First-principles data

GeS, nanosheet / HSE03 / ionization potential: 4.7 eV